Computed values

With HSE06, we obtain for hexagonal LiNbO$_{2}$ (space group P6$_{3}$/mmc, No. 194) a computed least direct gap of 2.41 eV and a computed band gap with spin-orbit coupling of 2.35 eV.
Calculations on LiIn2AsS2 (space group I-4m2) with HSE06 yield a computed least direct gap of 1.55 eV, a computed band gap with spin-orbit coupling of 1.48 eV, a density of 4.22 g/cm³ and an energy above competing phases of 31 meV/atom.
With r2SCAN+rVV10, we obtain for monoclinic Ga$_{3}$AsS$_{3}$ (space group Cm, No. 8) a computed least direct gap of 1.38 eV.
Calculations on tetragonal Cu$_{2}$WTe$_{4}$ (space group I$\bar{4}$2m, No. 121) with HSE06 yield a computed least direct gap of 1.29 eV.
Calculations on rhombohedral TmCuZnS$_{3}$ (space group R3m, No. 160) with HSE06 (remark: 4f levels left out) yield a computed least direct gap of 3.04 eV and a computed band gap with spin-orbit coupling of 2.20 eV.
With HSE06, we obtain for half-Heusler NbIrGe a computed least direct gap of 1.95 eV, a computed band gap with spin-orbit coupling of 1.26 eV, a density of 11.21 g/cm³ and an energy above competing phases of -190 meV/atom.
With HSE06, we obtain for monoclinic Se$_{8}$S (space group P2/c, No. 13) a computed least direct gap of 1.63 eV.
With r2SCAN, we obtain for orthorhombic TaO$_{2}$Br (space group Cmcm, No. 63) a computed least direct gap of 2.47 eV.
Calculations on orthorhombic FrLuO$_{2}$ (space group Pbca, No. 61) with HSE06 yield a computed least direct gap of 4.29 eV.
With HSE06, we obtain for Si3B4O12 (space group P1) a computed least direct gap of 8.01 eV.
Calculations on orthorhombic HgCdAsI (space group Pna2$_{1}$, No. 33) with HSE06 yield a computed least direct gap of 2.36 eV.
With HSE06, we obtain for rhombohedral ScGeTe$_{3}$ (space group R$\bar{3}$, No. 148) a computed least direct gap of 1.57 eV.